Computed values

With r2SCAN+rVV10, we obtain for a free-standing (111) film of 5 cation layers cut from non-polar orthorhombic (Pbcn) Hf0.5Zr0.5O2 (indexed on a 4.9 × 5.7 × 5.2 Å cell, Hf and Zr in alternate planes, bare) (remark: not checked against measurements; it may have no barrier to the lower form; only metastable) a mean cation–O bond length for 2-coordinate O on the higher-vacuum-level side of 1.98 Å, a Bader charge averaged over O atoms bound to 2 cations on the face of higher vacuum level of -1.26 e, a mean cation–O bond length for 3-coordinate O on the higher-vacuum-level side of 2.13 Å and a Bader charge averaged over O atoms bound to 3 cations on the face of higher vacuum level of -1.36 e.
With r2SCAN-D4//ωB97X-D3(BJ), we obtain for the gas-phase dissociative electron attachment e⁻ + Mo(EtCp)(NO) → Mo(EtCp)⁻ + NO (remark: not checked against measurements; a ground state's spin is unsure) a 0 K thermochemical limit for the reaction of 2.80 eV.
With r2SCAN+rVV10, we obtain for tetragonal HfO2 (P42/nmc) (epitaxial constraint: polar phase (101), biaxial strain -1%, orientation chosen by lowest energy for this phase) (remark: this method missed its lab check) a film energy relative to the polar orthorhombic phase (Pca2_1) film of 85.2 meV per formula unit.
Calculations on a 5-atom aluminum cluster adsorbed on the hydrogen-passivated 4H-SiC(0001) surface (one H per outermost Si) with r2SCAN+rVV10 (remark: this method missed its lab check; reactions weren't searched for, so a lower one may exist) yield an energy of the surface-bond-breaking configuration relative to the lowest-energy intact configuration of -0.49 eV.
Calculations on an O atom (bonded to 1 In, 1 Ga and 2 Zn at 1.84 to 2.41 Å) in amorphous multicomponent oxide with In, Ga and Zn cations in a mole ratio of 4:2:3 (defect-free, melt-quenched sample 1) with LAK on r2SCAN geometries (remark: such values missed their lab check; a learned potential made the glass; the sign means little, as η is near 1) yield a nuclear quadrupole coupling constant C_Q of ¹⁷O of -2.77 MHz.
With DFT-r2SCAN, we obtain for one added water molecule (whole or as two hydroxyls) in amorphous Ga-Zn oxide (Ga:Zn = 2:1) (at a site beside a void where it rests at charge 0 as two hydroxyls, with O bonded to Ga at 1.88 Å, Ga at 1.95 Å, and O bonded to Ga at 1.83 Å) (remark: a learned potential made the glass; not checked against measurements, and a related check on crystals missed; one site in one model; includes a lasting rearrangement of the glass) an energy difference ΔE (two hydroxyls minus intact molecule) of -0.35 eV.
Calculations on the Mo impurity on the (111) surface of Cu (space group No. 225) (unreconstructed stepped (557) surface with 12.4 Å wide terraces and close-packed A-type steps ({100}-type microfacets), one Mo every 7.6 Å along the step direction) with r2SCAN+rVV10 on rescaled PBEsol geometries (remark: not checked against measurements; a single point with large forces left, so relaxing it would change the energy; relaxed with another moment than this method's; a lower electronic state may be missing) yield a step-edge binding energy Eb (most favourable terrace site to most favourable step site, positive for attraction to the step) of 0.20 eV, a shift in step-edge energy per unit length for terrace-to-step transfer of molybdenum of -27 meV/Å, a log10 of the step-to-terrace site occupancy ratio (most stable site of each, dilute Boltzmann estimate at 25 °C) of 3.4, a log10 of the step-to-terrace site occupancy ratio (most stable site of each, dilute Boltzmann estimate at 200 °C) of 2.1 and a log10 of the step-to-terrace site occupancy ratio (most stable site of each, dilute Boltzmann estimate at 400 °C) of 1.5.
With RPBE on rescaled r2SCAN geometries, we obtain for O at a vacancy trap on the Ta sublattice of NTa (space group No. 187) (vacancy creation plus O insertion beside 2 Ta and 4 N, H2O dissociating to supply O and give off H2, removed Ta at the pure element's chemical potential) (remark: not checked against measurements) an E_sol (no ZPE) of 4.83 eV and an E_sol incl. r2SCAN ZPE of 4.65 eV.
Calculations on the vapor-phase conversion of AlCl3 and SiH2I2 into AlCl2I and SiH2ClI by exchange of ligands with ωB97X-D3(BJ) yield a change in entropy from reactants to products at 298 K and 1 bar of 15.4 J/(mol K) and a zero-point energy correction to the reaction enthalpy of 0.6 kJ/mol.
Calculations on vacancy-compensated Al-doped Pca2₁ Hf0.5Zr0.5O2, Al on 6.25% of cation sites and vacancies on 1.56% of O sites (biaxially strained (-1%) (111) film, single Hf15Zr15Al2O63 SQS, coherent polarization reversal through the tetragonal structure) with r2SCAN+rVV10 (remark: the tetragonal structure is distorted) yield a volume per cation site at the transition state of 33.40 Å³ and a calculated band gap Eg (at the transition state) of 3.99 eV.
Calculations on one Ar atom in normal-density amorphous SiO2 generated by bond switching (lowest-energy solute site in one amorphous cell, centred 3.2 Å from the nearest atom of the solute-free host, minimum solute–host separation r(Ar–O) = 3.22 Å) with r2SCAN on r2SCAN+rVV10 geometries (remark: not checked against measurements; the glass is a bond-switching model) yield a solution energy (relative to the free gas, negative if bound) of -0.07 eV.
Calculations on the reaction ReH(g) + e⁻ → Re⁺(g) + H⁻(g) + e⁻ with PBE0-D3(BJ)//ωB97X-D3(BJ) (remark: not checked against measurements) yield a 0 K thermochemical limit for the reaction of 9.09 eV.